First-principles data

a C dangling bond (backed by three Si) with added F near the interface of SiO2 on 4H-SiC(11-20), 0.9 Å into the 4H-SiC from interface 2 / HSE06 (remark: one site in one model; a lower structure may be missing; the passivant doesn't stay bonded at the defect; the defect moves or rebonds away from this site; its rebonding leaves an atom further out short of a bond; its depth differs with its charge; this method missed its lab check) / position of the -1/-2 charge transition level relative to the valence-band maximum of 4H-SiC: 2.78 eV
interstitial O near the interface of Al2O3 on 4H-SiC(0001), 0.4 Å into the amorphous Al2O3 from interface 2, the C face, (000-1), of 4H-SiC against Al2O3, bonded to 3 Si at charge +2, bonded to 2 Al + 1 C at charge -2 / HSE06 (remark: one site in one model; includes a wider rearrangement of the stack; the defect moves or rebonds away from this site; its depth differs with its charge; this method missed its lab check) / position of the +2/-2 charge transition level relative to the valence-band maximum of 4H-SiC: 1.21 eV / depth of the +2/-2 charge transition level below the conduction band edge of 4H-SiC: 1.92 eV / +2/-2 trap level above the valence band edge of amorphous Al2O3: 3.63 eV / separation between the amorphous Al2O3 conduction-band edge and the +2/-2 trap level, EC − Et: 1.81 eV